Calculated properties

Task: estimate the HISS result for interstitial O in amorphous In-Zn-O with an In/Zn atomic ratio of 1/5 (site-averaged value) (remark: a learned potential made the glass; not checked against measurements; it may sooner change its charge at most sites; a lower hop is often missed).
Answer: lowest single-hop barrier (charge -2, the spare oxide ion moves on) 1.15 eV and lowest single-hop barrier (charge 0, the O-O bond passes to another pair of O) 1.71 eV

Q: What does DD-PBE0 give for F-doped amorphous Ga-Zn-O (one F_O, Ga:Zn = 5:1) (site-averaged value) (remark: a learned potential made the glass; not checked against measurements; a lower hop is often missed; one hop doesn't show how mobile it is)?
A: The lowest single-hop barrier (charge +1, F moves to another place) is 1.31 eV.

Q: What does r2SCAN meta-GGA give for F on O's site in amorphous In-Ga-Zn oxide (In:Ga:Zn = 2:1:1) (mean over sites) (remark: a learned potential made the glass; not checked against measurements; a lower hop is often missed; one hop doesn't show how mobile it is)?
A: The lowest single-hop barrier (charge +1, F moves to another place) is 1.79 eV.

Task: estimate the HSE06 (relaxed in HSE06) result for interstitial Cl in amorphous In-Zn-O with an In/Zn atomic ratio of 1/1 (site-averaged value) (remark: a learned potential made the glass; not checked against measurements; a lower hop is often missed; one hop doesn't show how mobile it is).
Answer: lowest single-hop barrier (charge -1, Cl moves to another place) 1.46 eV

Task: estimate the HSE06 (relaxed in HSE06) result for H_i in a-In-Ga-Sn-O (In:Ga:Sn = 4:1:1) (site-averaged value) (remark: a learned potential made the glass; not checked against measurements).
Answer: lowest single-hop barrier (charge +1, the proton moves to another O) 0.82 eV

Task: estimate the HISS result for the O-site F dopant in amorphous InGaZnO (In/Ga/Zn = 3/2/1) (site-averaged value) (remark: a learned potential made the glass; not checked against measurements; a lower hop is often missed; one hop doesn't show how mobile it is).
Answer: lowest single-hop barrier (charge +1, F moves to another place) 1.55 eV

Task: estimate the HSE06 (relaxed in HSE06) result for interstitial O in amorphous In-Ga-Zn oxide (In:Ga:Zn = 1:2:1) (mean over sites) (remark: a learned potential made the glass; not checked against measurements; it may sooner change its charge at most sites; a lower hop is often missed).
Answer: lowest single-hop barrier (charge 0, the O-O bond passes to another pair of O) 1.55 eV

Q: What does HISS give for the O-site F dopant in amorphous InGaZnO (In/Ga/Zn = 4/2/3) (site-averaged value) (remark: a learned potential made the glass; not checked against measurements; a lower hop is often missed; one hop doesn't show how mobile it is)?
A: The lowest single-hop barrier (charge +1, F moves to another place) is 1.81 eV.

Q: What does HISS give for an interstitial N2 molecule in amorphous In-Ga oxide (In:Ga = 1:5) (mean over sites beside voids) (remark: a learned potential made the glass; not checked against measurements; a lower hop is often missed; one hop doesn't show how mobile it is)?
A: The lowest single-hop barrier (charge 0, N2 moves to another place) is 2.07 eV.

Task: estimate the HISS result for Cl on O's site in amorphous Ga-Zn oxide (Ga:Zn = 1:1) (mean over sites) (remark: a learned potential made the glass; not checked against measurements; a lower hop is often missed; one hop doesn't show how mobile it is).
Answer: lowest single-hop barrier (charge +1, Cl moves to another place) 1.74 eV

Q: What does HSE06 hybrid DFT give for an O vacancy holding one H in amorphous In-Ga-Zn oxide (In:Ga:Zn = 10:1:1) (mean over 4 sites with 3 In around the site) (remark: a learned potential made the glass; not checked against measurements; in r2SCAN it would probably ionise first at some sites)?
A: The lowest single-hop barrier (charge +1, H moves among the metals) is 1.87 eV.

Q: What does r2SCAN meta-GGA give for an interstitial N2 molecule in a-InGaZnO of composition In:Ga:Zn = 3:1:1 (mean over sites next to voids) (remark: a learned potential made the glass; not checked against measurements; a lower hop is often missed; one hop doesn't show how mobile it is)?
A: The lowest single-hop barrier (charge 0, N2 moves to another place) is 2.26 eV.

Q: What does HSE06 hybrid DFT give for interstitial H in amorphous In-Ga-Zn oxide (In:Ga:Zn = 1:1:2) (mean over 8 sites with 1 Ga + 1 Zn around the site) (remark: a learned potential made the glass; not checked against measurements; in r2SCAN it would probably ionise first at some sites)?
A: The lowest single-hop barrier (charge -1, H moves among the metals) is 0.66 eV.

Task: estimate the r2SCAN meta-GGA result for interstitial hydrogen in amorphous indium–gallium–tin–zinc oxide, In:Ga:Sn:Zn = 2:1:1:2 (site-averaged value) (remark: a learned potential made the glass; not checked against measurements; in r2SCAN it would probably ionise first at some sites).
Answer: lowest single-hop barrier (charge -1, H moves among the metals) 0.95 eV

Q: What does HSE06 hybrid DFT give for a-Ga2O3:O_i (mean over 9 sites with 3 Ga around the defect's anion) (remark: a learned potential made the glass; not checked against measurements; a lower hop is often missed)?
A: The lowest single-hop barrier (charge -2, the spare oxide ion moves on) is 1.05 eV.

Q: What does DD-PBE0 give for oxygen vacancy in amorphous Sn–Zn–O (Sn:Zn = 2:1) (site-averaged value) (remark: a learned potential made the glass; not checked against measurements; only 4 of 12 sites gave a value; in r2SCAN it would probably ionise first at most sites; a larger cell would probably lower r2SCAN's barrier at most sites)?
A: The lowest single-hop barrier (charge 0, the vacancy moves) is 2.45 eV.